Calculated properties

## Sn4SbTe3 [I4/mmm]
r²SCAN+rVV10 results
band centre from the Fermi level (filled shells, Sb 5p): -2.75 eV
electrons per atom (filled shells, Te 5s): 1.8
band centre from the Fermi level (filled shells, Te 5s): -11.54 eV
electrons per atom (filled shells, Te 5p): 4.3
band centre from the Fermi level (filled shells, Te 5p): -3.10 eV

## Cu2YbLa3O8 [#99]
r²SCAN+U results
net magnetic moment: 0.00 μB/atom

## GaNi3Ge3 [#148]
r²SCAN results
volume: 14.4 Å³/atom

## Bi2Fe2Ga2O9 [Pbam]
r²SCAN+U results
energy above hull: 8 meV/atom
density: 6.70 g/cm³
formation energy with spin-orbit coupling: -1.695 eV/atom

## SrMgPdGa [R3m]
r²SCAN results
quadrupole coupling size (Mg): 16.7 MHz
highest NQR line (Mg): 5.00 MHz
field gradient Vzz (Pd): 9.63 ×10²¹ V/m²
field gradient's asymmetry (Pd): 0.00
quadrupole coupling size (Pd): 154 MHz
highest NQR line (Pd): 46.1 MHz

## SnCs2Sb2S6 [#147]
HSE06 results
calculated band gap: 1.99 eV

## TaTiSbO6 [#163]
r²SCAN results
formation energy: -2.62 eV/atom

## KMgScTe3 [P21/m]
r²SCAN+rVV10 results
quadrupole coupling size (Mg): 3.23 MHz
highest NQR line (Mg): 0.914 MHz
field gradient Vzz (Sc): 1.30 ×10²¹ V/m²
field gradient's asymmetry (Sc): 0.15
quadrupole coupling size (Sc): 6.91 MHz
highest NQR line (Sc): 1.48 MHz

## La2RhAgGa [P21/m]
r²SCAN results
resistivity times mean free path along worst axis: 27.1 ×10⁻¹⁶ Ω m²

## Bi2NaKCl8 [#10]
r²SCAN+rVV10 results
mean electron effective mass: 0.79 m_e

## Ga3Pd2IrMg3 [#189]
r²SCAN results
states at the Fermi level: 0.31 per eV per atom

## BiLiB2O5 [#15]
r²SCAN shifted to the HSE06 gap results
onset of direct absorption at 1 per μm: 5.21 eV
calculated onset above band gap: 0.40 eV
onset of direct absorption at 10 per μm: 5.65 eV
direct absorption at 589 nm: 0.00 per μm
efficiency of an ideal solar cell 0.5 μm thick by direct absorption: 0.0 %

## C5H9Cl5MoNO2 [#4]
r²SCAN+rVV10 results
formation energy: -0.61 eV/atom

## La2CoAl8 [P4/mmm]
r²SCAN results
states at the Fermi level: 0.32 per eV per atom

## Ti3LiS6 [#164]
r²SCAN+rVV10 results
wavelength (dip in reflectance): 400 nm
reflectance (dip in reflectance): 25 %

## PtYB4 [#139]
r²SCAN results
remark: metallic, and in good metals electrons carry most of the heat
bulk over shear modulus: 1.62
longitudinal sound speed: 6.80 km/s
transverse sound speed: 3.96 km/s
mean sound speed: 4.39 km/s
Debye temperature: 586 K
minimum lattice thermal conductivity: 1.6 W/(m K)